Simulation summary

Crystal; Case; Method; Remark; Result
initially bare monoclinic ZrO2(-111), after adsorbing 10.5 HBr per nm²; 1.33 nm² cell; r2SCAN+rVV10; a rebuilt layer, which a real surface needn't reach; "E_HOMO of the slab's top half (vs. vacuum level) -7.62 eV; CBM of the slab's upper half vs. vacuum -4.73 eV"
gas-phase reaction MoOF4 + HOSiH2OSiH2OH → Mo(OSiH2OSiH2OH)(OH)F4; "second reactant: a molecular model of a pair of neighbouring silanols; surface modeled: silica"; r2SCAN-D4//ωB97X-D3(BJ); not checked against measurements; reaction enthalpy ΔHr (298 K) -27.5 kJ mol⁻¹